DFT results

A neutral Zr vacancy (next to 6 N) in Zr8Ge2C3N3 (P-3m1) (48-atom cell, from the pure elements) was studied in DFT-r2SCAN, where its E_f equals 3.21 eV.
V(In)⁰ (site 2 of 5) in Ag₃In₅Sn (#8) (27-atom supercell, referenced to the pure elements) was studied in DFT-HSE06 (remark: doubtful: it includes the strain energy of another functional's geometry), where its E_f equals 0.49 eV.
V(As)⁰ (site 3 of 5) in ordered Ga₀.₂₅Al₀.₇₅As₀.₆₂₅Sb₀.₃₇₅ (#8) (32-atom supercell, referenced to the pure elements) was studied in DFT (LDA) (remark: doubtful: it includes the strain energy of another functional's geometry), where its E_f equals 3.74 eV.
V(In)⁰ (site 1 of 4) in In₄Ga₂P₅As (#6) (24-atom supercell, referenced to the pure elements) was studied in DFT-r2SCAN, where its E_f equals 4.08 eV.
Within r2SCAN+rVV10, v(Fr)⁰ in FrK₂NbO₄ (#121) (32-atom supercell, referenced to the pure elements) is found to have an E_f of 4.82 eV.
Ti(Zr)⁰ in ZrTi₂GeO₈ (#21) (72-atom supercell, referenced to the pure elements) was studied in r2SCAN+D3(BJ), where its E_f equals 0.83 eV.
V(Sn)⁰ (site 1 of 3) in Sn₃Ge₃Si₈ (#160) (42-atom supercell, referenced to the pure elements) was studied in DFT-r2SCAN (remark: doubtful: a label or description may not fit the structure that was computed), where its E_f equals 2.08 eV.
Within DFT-HSE06, Fᵢ⁰ in RaB₂PbO₆ (#148) (30-atom supercell, referenced to the pure elements) (remark: doubtful: it includes the strain energy of another functional's geometry) is found to have an E_f of 0.11 eV.